Computed values

When a Si dangling bond (backed by three O) with added OH (charge 0; 4.5 Å into the amorphous SiO2 from the interface; nearest its centre are O at 0.5 Å, H at 1.0 Å and Si at 1.3 Å) in a stack of SiO2/Si(110) stack is calculated with PBEsol on HSE06 geometries (remark: atoms' shifts narrowly missed their lab check; one small model of the interface), the initial-state Si 2p binding-energy shift caused by the defect (one atom 1.3 Å from the defect's centre) is 0.13 eV, the initial-state O 1s binding-energy shift caused by the defect (one atom 2.2 Å from the defect's centre) is -0.04 eV, the initial-state O 1s binding-energy shift caused by the defect (one atom 2.4 Å from the defect's centre) is -0.12 eV, the initial-state O 1s binding-energy shift caused by the defect (one atom 2.5 Å from the defect's centre) is -0.12 eV, the initial-state O 1s binding-energy shift caused by the defect (one atom 2.7 Å from the defect's centre) is 0.43 eV and the initial-state O 1s binding-energy shift caused by the defect (one atom 3.2 Å from the defect's centre) is -0.16 eV.